ordered ZrSi0.5Ge0.5O4 [I-4, No. 82] was studied in rigid-ion Morse (force field), where its mixing energy relative to ZrGeO4 and ZrSiO4 in the I41/a structure equals 4.209 meV/atom.